Calculated properties

formula & symmetry & functional & result \\
\hline
DyAu2Si2 & I4/mmm & r²SCAN & shear modulus 48.8 GPa; Young's modulus 130 GPa; Poisson ratio 0.33; density 11.1 g/cm³; hydrostatic bulk modulus 128 GPa; universal anisotropy index 0.59 \\
CaYCu$_2$ & Amm2 & r²SCAN & resistivity times mean free path along worst axis 26.1 ×10⁻¹⁶ Ω m² \\
CaLaPd$_2$Ga$_2$ & P$\bar{3}$m1 & r²SCAN & shear modulus 17.0 GPa; Young's modulus 46.9 GPa; Poisson ratio 0.38; density 6.68 g/cm³; hydrostatic bulk modulus 54.4 GPa; universal anisotropy index 1.1 \\
YPd2Zn10 & Fmmm & r²SCAN & field gradient Vzz (Y) -4.29 ×10²¹ V/m²; field gradient's asymmetry (Y) 0.51; field gradient Vzz (Pd) -6.23 ×10²¹ V/m²; field gradient's asymmetry (Pd) 0.73; quadrupole coupling size (Pd) 99.5 MHz; highest NQR line (Pd) 27.5 MHz \\
Y2Co3P4 & P-4m2 & r²SCAN & absorption of a small sphere in water (400 to 700 nm) 16 μm²/μm³; absorption of a small sphere in water (700 to 1350 nm) 6.8 μm²/μm³ \\
SnF$_3$ & Fm$\bar{3}$m & r²SCAN & gap slope with pressure -117 meV/GPa; theoretical gap slope with log volume 6.42 eV; theoretical least direct gap slope with log volume 6.59 eV; hydrostatic bulk modulus 54.7 GPa \\
AgScP$_2$S$_6$ & P$\bar{3}$1c & r²SCAN+rVV10 & mean Bader basin volume (Ag) 18.8 Å³; mean Bader basin volume (Sc) 10.3 Å³; mean Bader basin volume (P) 10.9 Å³; mean Bader basin volume (S) 26.9 Å³ \\
Hf$_3$C$_2$As & P6$_3$/mmc & r²SCAN & electrons per atom (filled shells, Hf 5d) 2.9; electrons per atom (filled shells, C 2p) 3.4; band centre from the Fermi level (filled shells, C 2p) -3.39 eV; electrons per atom (filled shells, As 4s) 1.5; band centre from the Fermi level (filled shells, As 4s) -11.34 eV; electrons per atom (filled shells, As 4p) 3.7 \\